Crystal & Space group & Functional & Formation energy per atom [eV atom⁻¹] \\
\hline
Cd2Pb4I11Br & Pm & rVV10 & -0.97 \\
ZrPd5Zn & P4/mmm & PBEsol & -0.58 \\